a-SiO$_{2}$ (4.1 OH/nm²), reaction Mo(CO)6 → Mo(CO)5* + CO at a full inhibitor layer of trimethoxy(propyl)silane (bound by Si(nPr)(OMe)3 + H* → SiC5H13O2* + CH4O; 2.8 per nm²), 1.45 nm² supercell, gas pressure 10 Pa by transition-state theory on rev-vdW-DF2//r2SCAN+rVV10 (remark: not checked against measurements; from a constrained structure, not a true saddle; one patch of a glass that a learned potential made; the final products' energy is unknown; the slab has a lower form; with estimated vibrations) → log10 of the site-normalized net reaction rate in s⁻¹ at 150 °C, with competing channels neglected -43.6, log10 of the site-normalized net reaction rate in s⁻¹ at 250 °C, with competing channels neglected -35.4, log10 of the site-normalized net reaction rate in s⁻¹ at 350 °C, with competing channels neglected -29.7
non-crystalline Si$_{3}$N$_{4}$ with 4.3 surface NH$_{2}$ and 4.3 surface NH per square nanometer, reaction N-H* + HfCp2Me2 → N-Hf(C5H5)Me2* + CpH (HfCp2Me2 = bis(cyclopentadienyl)dimethylhafnium), 1.16 nm² supercell, gas pressure 10 Pa by transition-state theory on r2SCAN+rVV10 (remark: this method missed its lab check on sticking probabilities; an approximate top, which may be no true saddle; its edge-sharing tetrahedra may be unusually reactive; one patch of a glass that a learned potential made; the slab has a lower form; with estimated vibrations) → log10 of the site-normalized net reaction rate in s⁻¹ at 150 °C, with competing channels neglected -15.6, log10 of the site-normalized net reaction rate in s⁻¹ at 250 °C, with competing channels neglected -13.0, log10 of the site-normalized net reaction rate in s⁻¹ at 350 °C, with competing channels neglected -11.2, log10 of the site-normalized net reaction rate in s⁻¹ at 450 °C, with competing channels neglected -9.9
clean (0001) facet of Ru, reaction Hf(OtBu)4 → Hf(OtBu)3* + OtBu* (Hf(OtBu)4 = tetrakis(tert-butoxo)hafnium) at a full inhibitor layer of aniline (bound by aniline → C6H6N* + ½ H2; 1.9 per nm²), less one molecule per cell,, 1.57 nm² supercell, gas pressure 10 Pa by transition-state theory on rev-vdW-DF2//r2SCAN+rVV10 (remark: not checked against measurements; the product can fall back, so it assumes a further step that takes 1 s; with estimated vibrations) → log10 of the site-normalized net reaction rate in s⁻¹ at 150 °C, with competing channels neglected -3.3, log10 of the site-normalized net reaction rate in s⁻¹ at 250 °C, with competing channels neglected -6.1, log10 of the site-normalized net reaction rate in s⁻¹ at 350 °C, with competing channels neglected -7.9